Calculated properties

Formula; Space group; Case; Theory; Remark; Result
β-Ga₂O₃(010) without adsorbates; -; reaction TiCl4 → TiCl3* + Cl* (dissociative adsorption), surface cell area 1.37 nm²; RPBE//r²SCAN+rVV10; not checked against measurements; reaction energy at the most stable site found, from separated reactants to product -2.51 eV
diffusion of the interstitial H along the Σ11 (113)[1-10] symmetric tilt grain boundary in L12 Al3Sc; -; -; RPBE; not checked against measurements; "barrier height for diffusive migration along [11̄0] 0.57 eV; barrier height for diffusive migration along [332̄] 0.77 eV; lowest activation energy for migration along the boundary minus that in the bulk 0.42 eV; migration barrier in the easiest direction minus the bulk's, plus the segregation energy -0.31 eV"
quartz (silica); P3₂21; Ge–Cu defect pair (Ge_Si–Cuᵢ), lowest formation energy configuration for each q; DD-r²SCAN; not checked against measurements; "V_rel (q = +2, EF = VBM) 3.2 Å³; relaxation volume for q = +2, EF at the CBM 44.6 Å³"
a-SiO₂/a-InGaZnO₄ stack (model 2); -; "O vacancy with added H (charge +1; 1.0 Å into the amorphous InGaZnO4 from the interface; nearest its centre are H at 0.0 Å, In at 1.9 Å and In at 2.1 Å) in a stack"; PBEsol on HSE06 geometries; "atoms' shifts narrowly missed their lab check; one small model of the interface; includes a wider rearrangement of the stack"; "initial-state O 1s BE shift due to the defect for the atom with the 2nd highest of 3 distinct values 2.8 Å from its center 0.43 eV; change in O 1s binding energy on introducing the defect (initial-state model, single-atom value, highest among 3 kinds of site 2.8 Å from the defect centre) 0.55 eV; initial-state contribution to the defect-induced O 1s binding-energy shift of an atom 3.0 Å from the defect's center 0.33 eV; initial-state contribution to the defect-induced O 1s binding-energy shift of an atom 3.1 Å from the defect's center 0.29 eV; initial-state contribution to the defect-induced In 3d binding-energy shift of an atom 3.1 Å from the defect's center 0.33 eV; initial-state contribution to the defect-induced O 1s binding-energy shift of an atom 3.2 Å from the defect's center 0.51 eV"
HfO2; Pca21; Al on Hf's site next to Y on Hf's site, charge -1, spin 1/2, about C1 symmetry, nucleus: Hf with 7 O at 2.02 to 2.29 Å, 2.29 Å from the atom with the most spin; PBEsol on HSE06 geometries; "this charge is never the stable one; the electron may be partly the host's own; the isotropic part lacks core polarization"; "¹⁷⁷Hf Fermi contact hyperfine interaction -7.67 MHz; ¹⁷⁷Hf anisotropic hyperfine parameter b (A∥ = a + 2b) -0.15 MHz"
amorphous In-Ga-Zn oxide (In:Ga:Zn = 1:3:6); -; "Zn atom (bonded to 4 O; 3.47 Å from the defect) at interstitial H (charge -1; as a hydroxyl; nearest metals Ga at 2.5 Å, Zn at 2.7 Å, Ga at 2.8 Å, Zn at 2.9 Å and In at 2.9 Å)"; HSE06 on r²SCAN geometries; "such values missed their lab check; a learned potential made the glass; metals trap two of the electrons, and in HSE06 such forms are almost never as stable as charge +1; includes a lasting rearrangement of the glass"; ⁶⁷Zn quadrupolar coupling constant C_Q 19.2 MHz
pristine α-Al₂O₃(0001); -; Al atom (bonded to C and 2 Cl, and to 3 O of the surface) of intact adsorbed AlMeCl2, θ = 0.73 nm⁻²; PBEsol ΔSCF on r²SCAN+rVV10 geometries; "its lab check passed, but had no case like this; its calibration, in a metal, may not carry over"; EB(Al 2p3/2) (adsorbate-free surface E_vac = 0, calibrated to one experimental line) 80.05 eV
reaction Pt(CH3)3(Cp)* → Pt(CH2)(CH3)2(Cp)* + H* on Si-terminated PtSi(011) (axes b < a < c) precovered with 2.5 H per nm²; -; 1.58 nm² surface supercell; harmonic transition-state theory on rev-vdW-DF2; "this method missed its lab check on clean surfaces' barriers; any barrier to entering the layer is left out; may be too fast, as any rise to the separated fragments isn't counted"; log10 of the probability of reaction per impinging gas molecule at 300 °C, provided the layer does not block it -7.4
β-Ga2O3 (C2/m) with V on 1.67% of the Ga sites (6.3×10²⁰ cm⁻³); -; periodic array of neutral dopants, site beside 6 O, at the undoped r2SCAN lattice, no spin-orbit coupling; LAK on r²SCAN geometries; not checked against measurements; "relative conduction band velocity at EF assuming one electron per dopant (doped over undoped, with the dopant-array band-folding correction) 0.98; spectral weight retained by the unfolded CB at the energy that one electron per dopant would fill it to 98 %; vanadium admixture in the conduction band at the level reached if each dopant gave one electron 0.9 %; conduction-band character from the original atom on the dopant site before substitution, at the one-electron-per-dopant Fermi level 0.9 %"
MoP; P-6m2; Pd on Mo's site; r2SCAN; -; "QTAIM atomic charge q(Pd) -0.02 e; μ(Pd) 0 Bohr magnetons; relaxation volume ΔV_rel 2.6 Å³; shortest palladium-phosphorus distance 2.49 Å; shortest palladium-molybdenum distance 3.18 Å"
argutite (germanium dioxide); -; Ir at the Ge position, lowest formation energy configuration for each q; DD-r²SCAN; "the supercell may bias an open shell's anisotropy; not checked against measurements"; "lowest principal value of the elastic dipole tensor for q = +1, EF = E_VBM (positive = expansive) 5.7 eV; middle eigenvalue of the elastic dipole tensor, charge state +1, EF at the valence band maximum (positive for lattice expansion) 6.5 eV; largest elastic dipole eigenvalue at charge +1, Fermi energy at the valence-band maximum (positive if the lattice expands) 13.9 eV"
clean (110) facet of In₀.₅Ga₀.₅As; -; etch step Cl2(g) → Cl (on 1 As) + Cl (on 1 Ga) (Cl2 breaking its Cl-Cl bond), 1.46 nm² supercell; transition-state theory on HSE06-D3(BJ)//r²SCAN+rVV10; "not checked against measurements; the alloy is an ordered stand-in"; "log10 of the barrier-crossing rate constant in s⁻¹ from the path's initial state at 25 °C 11.1; log10 of the barrier-crossing rate constant in s⁻¹ from the path's initial state at 250 °C 11.7; log10 of the barrier-crossing rate constant in s⁻¹ from the path's initial state at 600 °C 11.9"
niobium disilicide (NbSi₂); P6₂22; freestanding [21̄1̄0]-oriented nanowire, 0.59 nm in diameter,, modeled as a periodic Nb₃Si₆ cell of 9 atoms; RPBE on rescaled r²SCAN geometries; "this method missed its lab check on elements' work functions; partly reconstructed from the ideal cut"; Φ 4.03 eV
(OH + H)/Ge(100)-(2×1) (one pair per dimer, all OH on one side of the row); -; "Si atom (in C4H13N2Si; bonded to H and 2 N, and to O of the surface) of the adsorbed product of the step O-H* + SiH(NMe2)3 → O-SiH(NMe2)2* + HNMe2, θ = 0.78 nm⁻²"; r²SCAN ΔSCF on r²SCAN+rVV10 geometries; "its lab check passed, but had no case like this; the product may have lower forms"; EB(Si 2p3/2) (adsorbate-free surface E_vac = 0, calibrated to one experimental line) 105.74 eV
TS2 for NH₃-assisted Si–N hydrolysis of Si(NHSiH₃)F₂-NHSiH₃ (Si3N4 cluster model) in water; -; "3 further explicit waters, etchant at 1 mol/L, associative path; at this point: H transfer"; ωB97M-V/SMD//B3LYP-D4; -; "WBI of the Si–N bond to the leaving group 0.58; q_IAO(central Si) 1.87 e; charge of the departing N atom in the intrinsic atomic orbital basis -1.05 e"
OSG network (SiCOH) of composition Si₃₀C₁₀O₅₅H₃₀ with a third as many CH3 groups as silicon atoms; -; one NH3 molecule, at the bottleneck in one periodic cell, closest contact 2.08 Å between H of the gas and H of the glass, opening centred 1.11 Å from the nearest atom of the undisturbed structure; r²SCAN on r²SCAN+rVV10 geometries; "not checked against measurements; the glass is a bond-switching model; a lower path may be missing; the top is approximate, as no saddle converged"; "Ea for permeation (highest transition state on the easiest route through the glass vs. the free gas) 0.46 eV; energy barrier for diffusion along the easiest path through the glass (highest point minus lowest-energy site) 0.78 eV"
HZO (HfZrO₄); Pc; C–Mg defect pair (C_O–Mg_Hf), polar orthorhombic phase, Hf and Zr in alternate (001) planes, charge -1, spin 1/2, on the O site with 2 Hf and 1 Zr at a mean 2.11 Å, about C1 symmetry, nucleus: Zr with 6 O at 2.06 to 2.44 Å and 1 C at 2.31 Å, 2.31 Å from the atom with the most spin; r²SCAN on HSE06 geometries; -; "⁹¹Zr quadrupole coupling constant CQ 35.2 MHz; spin density integrated over the atom's Voronoi cell 0.041 electrons"
gaseous SiH(NHtBu)2; -; name: bis(tert-butylamido)hydridosilicon; G0W0@ωB97X-D3(BJ)//ωB97X-D3(BJ); not checked against measurements; BE of occupied level 25 (levels counted from the highest, degeneracies grouped) 27.4 eV
clean (100) surface of Si₀.₅Ge₀.₅ with a p(2×2) arrangement of buckled dimers; -; recoil ejection of Si from the surface, outward normal recoil of Si (2 Si-Si, 1 Si-Ge surface bonds, depth 0.94 Å below the top atom), cell area 1.22 nm², 0 K; r²SCAN molecular dynamics; "not checked against measurements; from the kinematics of one elastic head-on hit from behind, so not a sputtering threshold"; "binary-collision lower limit on the He ion energy needed for the threshold recoil 15.6 eV; binary-collision lower limit on the Ne ion energy needed for the threshold recoil 7.02 eV; binary-collision lower limit on the Ar ion energy needed for the threshold recoil 7.04 eV; binary-collision lower limit on the Kr ion energy needed for the threshold recoil 9.08 eV; binary-collision lower limit on the Xe ion energy needed for the threshold recoil 11.8 eV; incident e⁻ energy at the onset of ejection by direct momentum transfer 81.0 keV"
α-PbO2-type TiO2 with 2 W for Ti and 1 Ti vacancy in 16 formula units; -; relaxed to zero stress, lowest-energy configuration sampled; r²SCAN+rVV10; "this method missed its lab check; these methods wrongly put other TiO2 phases below rutile; the α-PbO2-type cell's phonons weren't tested"; total energy with respect to the rutile phase 5.6 meV per formula unit
monoclinic zirconia; P2₁/c; Mg–Ta defect pair (Mg_Zr–Ta_Zr), charge -2, spin 1/2, about C1 symmetry, nucleus: Ta with 7 O at 2.00 to 2.25 Å, part of the defect and with the most spin; HSE06; -; "spin density integrated over the atom's Voronoi cell 0.643 electrons; s-orbital spin population in the atom's PAW sphere 0.082 electrons; Np↑ − Np↓ in the atom's PAW sphere 0.001 electrons; d-orbital spin population in the atom's PAW sphere 0.638 electrons; f-orbital spin population in the atom's PAW sphere 0.001 electrons"
OH⁻ attack, with N(CH₃)₄⁺, on the Si-Si bond of Si(OH)₂-Si in water, at an edge site of a ten-atom Si cluster capped with H that models a Si(100) surface; -; 3 additional explicit water molecules, 1 M preassociated etchant, associative pathway; ωB97M-V/SMD//B3LYP-D4; "this method missed its lab check; in ωB97M-V/SMD it lies below a neighboring minimum, so is no barrier from that side"; Gibbs free energy of TS2 (Si–Si bond cleavage) relative to the separated reactants at 25 °C -11.8 kJ/mol
orthorhombic Hf0.5Zr0.5O2 between TiN(111) electrodes; -; "Ti atom (bonded to 1 H at 1.79 Å, 3 N at 2.06 to 2.12 Å and 1 O at 2.54 Å; bonded to the added H; in the electrode's outer plane that the polarization points away from) at interstitial H (1.8 Å into the orthorhombic Hf0.5Zr0.5O2 from the electrode's outer plane that the polarization points away from) in a stack"; r2SCAN; "one small model of the interface; the stack's own moments are left out"; Bader atomic charge QB(Ti) in the electronic ground state 1.47 e
S on Si's site with added H near the interface of pseudomorphic Si0.75Ge0.25 on Si(001); -; z = 3.4 Å into Si, with z = 0 at interface 1; HISS; "one site in one model; not checked against measurements"; "detachment energy of hydrogen as a free atom, with the charge state staying at +1 2.64 eV; detachment energy of hydrogen as a free atom, with the charge state staying at 0 2.62 eV; binding energy relative to an isolated H atom (positive if bound) with the Fermi level at the valence band maximum of Si₀.₇₅Ge₀.₂₅ 2.27 eV; BE w.r.t. free H atom (positive = bound, midgap EF in Si₀.₇₅Ge₀.₂₅) 2.64 eV; energy released on binding a free H atom with the Fermi level at the bottom of the Si₀.₇₅Ge₀.₂₅ conduction band 2.62 eV"